Calculated properties

SnCoCu4SiS7 (space group P1) was studied in DFT-r2SCAN (remark: not the ground state), where its B0 equals 82 GPa.